Calculated properties

At the DFT-r2SCAN level, Y3Pd2Zn3 (space group P-62m) shows a 4d orbital population per Y atom (occupied states) of 2.3, a centroid of the occupied Y 4d PDOS (E_F = 0) of -2.14 eV, a 4d orbital population per Pd atom (occupied states) of 9.3, a centroid of the occupied Pd 4d PDOS (E_F = 0) of -3.64 eV, a 3d orbital population per Zn atom (occupied states) of 10 and a centroid of the occupied Zn 3d PDOS (E_F = 0) of -7.24 eV.
At the r2SCAN+U level, Ag₂NiO₄Pd (space group P2/m) shows a ħω_p of 0.30 eV, an rms band velocity at the Fermi level of 1.60 ×10⁵ m/s, a λ × ρ_0 of 982 ×10⁻¹⁶ Ω m², an ω_p,min of 0.25 eV, a largest principal plasma frequency of 0.34 eV and a resistivity–mean free path product along the best axis of 784 ×10⁻¹⁶ Ω m².
At the r2SCAN+rVV10 level, BrCs₂I (space group R3̄m) shows an E_hull of 45 meV per atom, an energy of cohesion of 3.01 eV/atom, a volumetric mass density of 3.81 g/cm^3 and a spin-orbit-corrected formation energy per atom of -1.879 eV/atom.
At the r2SCAN+rVV10 level, AuCsHgSe₂ (space group Cmme) shows a ΔH_f of -0.64 eV/atom.
At the HSE06 with spin–orbit coupling level, Bi₂CaMg₂ (space group P3̄m1) shows an effective mass of electrons of 0.25 m0.
According to r2SCAN+rVV10, TlTaSBr4 (space group C2) has a calculated E_g^dir of 2.26 eV and a calculated band gap with SOC of 2.12 eV.
At the DFT-r2SCAN level, V5Mo4Mn (space group P4/mmm) shows an atomic volume of 14.2 Å³ per atom.
At the DFT-r2SCAN level, Cr₄Ir₃Rh (space group Pmma) shows a net spin moment of 0.00 μB per atom.